Calculated properties

1. layered Ruddlesden-Popper perovskite Sr$_{4}$Ti$_{3}$O$_{10}$, (001) film at 0% biaxial strain, space group Cmce: DFT (PBEsol) (remark: not checked against measurements) lowest optical phonon frequency ω(Γ) for the 34-atom cell with no LO-TO correction 33 cm^-1, max. optical phonon freq. at Γ (34-atom cell, no NAC) 816 cm^-1
2. α-Al2O3 in R-3c, C on O's site next to interstitial H, charge 0, spin 1/2, about C1 symmetry, nucleus: Al with 5 O at 1.83 to 2.04 Å and 1 C at 2.08 Å, 2.08 Å from the atom with the most spin: DD-PBE0 on HSE06 geometries ²⁷Al nuclear quadrupole coupling constant (NQCC) -4.64 MHz, spin-up minus spin-down electron count in the atom's Voronoi cell 0.054 electrons